Calculated properties

Compound	Case	Method	Remark	Result
slab model of the orthorhombic Pbcn ZrO₂ (111) surface (free-standing, 2 cation layers)	Miller indices referred to a 5.0 × 5.6 × 5.2 Å cell, clean surface	one-shot HSE06 on r²SCAN+rVV10 orbitals and geometries	not checked against measurements; the Pbcn crystal isn't quite a minimum; it may have no barrier to the lower form; only metastable; the k-mesh can miss a band edge	mean IE of the two faces 7.84 eV; average electron affinity (EA) of the top and bottom surfaces 2.22 eV; computed band-gap energy (counting any surface states) 5.6 eV
unsupported (111) nanosheet comprising 5 cationic layers of orthorhombic Pca21-HfO₂	polar c axis, coverage of 1 HF per 45 Å² on each face	r²SCAN+rVV10	not checked against measurements; sensitive to the arrangement of H; the k-mesh can miss a band edge	IE (positive polar face) 5.55 eV; IP on the negative side of the polarization 7.74 eV; P+ surface electron affinity 2.49 eV; EA (negative polar face) 4.68 eV; computed band-gap energy (counting any surface states) 3.1 eV
unsupported (011) nanosheet comprising 7 cationic layers of m-Hf₀.₅Zr₀.₅O₂ (P21/c)	Hf and Zr ordered on alternating planes, unpassivated	r²SCAN+rVV10	not checked against measurements; the k-mesh can miss a band edge	ionization energy of the surface with the higher vacuum level 6.43 eV; E_vac − E_VBM at the surface with the lower E_vac 6.03 eV; electron affinity (EA) at the higher-vacuum-level face 2.47 eV; χ (surface with lower E_vac) 2.07 eV; computed band-gap energy (counting any surface states) 4.0 eV
(010) slab in vacuum with 12 cation layers cleaved from bulk θ-Al₂O₃ (space group C2/m)	Miller indices referred to a 11.8 × 2.9 × 5.6 Å cell, clean surface	one-shot HSE06 on r²SCAN+rVV10 orbitals and geometries	not checked against measurements; the k-mesh can miss a band edge	ionization energy of the surface with the higher vacuum level 7.62 eV; E_vac − E_VBM at the surface with the lower E_vac 7.49 eV; electron affinity (EA) at the higher-vacuum-level face 3.10 eV; χ (surface with lower E_vac) 2.96 eV; computed band-gap energy (counting any surface states) 4.5 eV
a free-standing (001) film of 6 cation layers cut from brookite (Pbca) TiO2	indexed on a 9.2 × 5.4 × 5.1 Å cell, with 1 H2O taken up on each face per 50 Å² cell	r²SCAN+rVV10	not checked against measurements; sensitive to the arrangement of H; the k-mesh can miss a band edge	mean IE of the two faces 7.62 eV; average electron affinity (EA) of the top and bottom surfaces 4.84 eV; computed band-gap energy (counting any surface states) 2.8 eV